DFT results

r2SCAN meta-GGA predicts that Fe2Pt3Co7 in C2/m, #12 has an average distance from the Co site to its 12 nearest neighbors of 2.594 Å.

PBEsol+DMFT predicts that Pd5SnAs2 in Immm, #71 has a largest paramagnetic-state d-shell local moment at long times of 0.011 μB, a maximum instantaneous local moment of a d shell of 0.748 μB and a mass enhancement factor of 1.028.